DFT results

Within GGA-PBEsol, substitutional aluminum on the gallium site (Al_Ga) (next to 6 Ga, 3 Rh, 4 Ru and 1 Sc) in ScRu2RhGa4 [R-3m] (1 in 16) is found to have a D(E) averaged from about 0.4 eV below to about 0.4 eV above EF of 0.346 states/eV per atom.
Within optPBE-vdW, substitutional boron on the carbon site (B_C) in Hf4C2AsTe [P-6m2] (1 in 8) is found to have a D(E) averaged from about 0.4 eV below to about 0.4 eV above EF of 0.393 states/eV per atom.
A neutral vacancy on the strontium sublattice (V_Sr) in Sr2Pd4GeBi3 [P-4m2] (30-atom cell) was studied in HSE, where its D(E) averaged from about 0.4 eV below to about 0.4 eV above EF equals 0.421 states/eV per atom.
BaBi2 [I41/amd] was studied in GGA-PBEsol, where its D(E) averaged from about 0.4 eV below to about 0.4 eV above EF equals 0.529 states/eV per atom.
Within r²SCAN, a neutral vacancy on the sulfur sublattice (V_S) (next to 2 Re) in Re3SnS4Te4 [R3m] (24-atom cell) is found to have a D(E) averaged from about 0.4 eV below to about 0.4 eV above EF of 0.407 states/eV per atom.
Ta2VC2Si [I4mm] was studied in r2SCAN-L, where its D(E) averaged from about 0.4 eV below to about 0.4 eV above EF equals 0.411 states/eV per atom.
Substitutional nickel on the sulfur site (Ni_S) (site 2 of 3) in V5S8 [C2/m] (1 in 16) was studied in r²SCAN (remark: doubtful), where its D(E) averaged from about 0.4 eV below to about 0.4 eV above EF equals 0.483 states/eV per atom, its spin polarization around the Fermi energy equals 57.81 %, its total magnetization of the cell equals 12.75 Bohr magnetons and its max. atomic spin moment ms equals 1.877 Bohr magnetons.
A neutral Cu-on-Zn antisite in NiCuZnAl [P4mm] (32-atom cell) was studied in mBEEF, where its D(E) averaged from about 0.4 eV below to about 0.4 eV above EF equals 0.343 states/eV per atom.
Within GGA-PBEsol, substitutional aluminum on the tin site (Al_Sn) in UAu2Sn [R-3m] (1 in 8) is found to have a D(E) averaged from about 0.4 eV below to about 0.4 eV above EF of 1.717 states/eV per atom, a total magnetization of the cell of 0.000 Bohr magnetons and a max. atomic spin moment ms of 2.101 Bohr magnetons.
Cu5Si [Cm] was studied in MS-B86bl, where its D(E) averaged from about 0.4 eV below to about 0.4 eV above EF equals 0.300 states/eV per atom.
Substitutional molybdenum on the niobium site (Mo_Nb) in NbMnPd2 [P4/mmm] (1 in 8) was studied in GGA-PBEsol (remark: doubtful), where its D(E) averaged from about 0.4 eV below to about 0.4 eV above EF equals 0.529 states/eV per atom, its spin polarization around the Fermi energy equals -62.09 %, its total magnetization of the cell equals 13.92 Bohr magnetons and its max. atomic spin moment ms equals 2.650 Bohr magnetons.
Within r2SCAN+rVV10, a neutral silicon-on-nickel antisite defect (Si_Ni) in Hf2TiNi4Si4 [Immm] (33-atom cell) is found to have a D(E) averaged from about 0.4 eV below to about 0.4 eV above EF of 0.434 states/eV per atom.
Ti4SnPN2 [P-6m2] was studied in HSE, where its D(E) averaged from about 0.4 eV below to about 0.4 eV above EF equals 0.416 states/eV per atom.
Within r²SCAN, substitutional magnesium on the nickel site (Mg_Ni) in B20 NiSi (1 in 16) is found to have a D(E) averaged from about 0.4 eV below to about 0.4 eV above EF of 0.374 states/eV per atom.
Substitutional bismuth on the vanadium site (Bi_V) in a sheet of HfVS2Se2 (1 in 6) was studied in r²SCAN, where its D(E) averaged from about 0.4 eV below to about 0.4 eV above EF equals 0.362 states/eV per atom, its spin polarization around the Fermi energy equals 73.56 %, its total magnetization of the cell equals 4.116 Bohr magnetons and its max. atomic spin moment ms equals 1.283 Bohr magnetons.
Within WC, CaPdZn11 [P-1] is found to have a D(E) averaged from about 0.4 eV below to about 0.4 eV above EF of 0.322 states/eV per atom.